First-principles data

Ni3RhAl6 [Amm2] by MACE-MPA-0 (machine-learned potential) → cell volume per atom 13 Å3/atom
ZnCP2 [C2/m] by r²SCAN+rVV10 → cell volume per atom 18 Å3/atom
CdGeAsSb [Cc, monoclinic], -1% biaxial strain in the (100) plane by r2SCAN → cell volume per atom 28 Å3/atom
IrPSe [P2<sub>1</sub>3, cubic] by PBEsol → cell volume per atom 16 Å3/atom